YInGa4N6 in Cm; WC; calculated Eg^dir: 1.292 eV
TaMo3S5Te3 in Pm; r²SCAN+rVV10; density of states N(E) averaged over approximately EF ± 0.4 eV: 0.281 states/eV per atom
ordered Ta0.5Nb0.5P in Imm2, (001) biaxial strain, ε = +1%; r2SCAN; elastic strain energy: 3.941 meV per atom; mean biaxial stress (tension positive): 3.993 GPa
ordered Ga1.5Al0.5O3 in Cm, P = 4 GPa; PET-OMat-S (machine-learned potential); mean atomic volume: 10.5 Å^3/atom
Ni5CuSn6 in P-3m1; PBE; mean atomic volume: 17.8 Å^3/atom
ordered In0.5Al0.5GaSe3 in Cm; PBEsol; average distance from the Se site to the atoms in its nearest-neighbour shell: 2.551 Å
ordered GeS0.5Se0.5 in Cc; rev-vdW-DF2; harmonic mean of the directional hole effective masses: 0.429 m_0; configurational energy (Pmn21 ordering taken as zero): -0.867 meV per atom
ordered Pt2Ge0.5Si0.5 in P-6m2; r2SCAN; density of states N(E) averaged over approximately EF ± 0.2 eV: 0.416 states/eV per atom
HfVO4 in R-3m; PBEsol; mean atomic volume: 9.6 Å^3/atom
Zr2Nb4C3 in P-3m1; PBE; ρ: 7.218 g/cc; mean nearest-neighbour (NN) spacing: 2.220 Å; a: 3.185 Å; unit-cell parameter c: 15.45 Å; average nearest-neighbor distance at the 3-coordinate Zr site: 2.295 Å
TiNiSi4 in P2/c, P = 5 GPa; MACE-MPA-0 (machine-learned potential); mean atomic volume: 12.6 Å^3/atom
ordered Zr0.5Ti0.5N in P4/mmm, uniaxially strained by +3% along [001], zero transverse strain; PBE (remark: without LO-TO splitting); ω_max(Γ): 544 cm-1
Na3As-type Li3P, (11-20) biaxial strain, ε = +0.5%; MACE-MPA-0+D3(BJ) (machine-learned potential) (remark: without LO-TO splitting); ω_max(Γ): 496 cm-1
Si4CGe3 in Pm, uniaxial strain ∥ [001]: +3.6%; optB88-vdW; calculated band gap: 0.00 eV
SrCaCo2O5 in Pmmm, (001) biaxial strain, ε = -0.8%; PBEsol; a: 3.553 Å; lattice constant b: 5.324 Å; unit-cell parameter c: 5.422 Å; ρ: 5.271 g/cc; mean nearest-neighbour (NN) spacing: 1.976 Å; shortest bond length from O to its first coordination sphere: 1.777 Å
BaSr2Ti2SnO9 in P3m1, (11-20) biaxial strain, ε = +3%; PBE; elastic strain energy: 16.30 meV per atom; mean biaxial stress (tension positive): 6.287 GPa